{"compound": "Sr2Fe3CuAs4", "space_group": "P42/mcm", "method": "r2SCAN", "formation energy [eV per atom]": -0.64}
{"compound": "marcasite-type RuSb2", "space_group": "Pnnm", "system": "(101) surface", "method": "RPBE", "energy of hydrogen adsorption with the revised Perdew–Burke–Ernzerhof (RPBE) functional [eV]": -0.18}
{"compound": "rhombohedral La2Po3", "space_group": "R-3m, No. 166", "method": "HSE06", "computed E_gap [eV]": 1.60}
{"compound": "monoclinic ZrMoO5", "space_group": "C2/c, No. 15", "method": "r2SCAN", "magnetic moment per atom [μ_B/atom]": 0.00}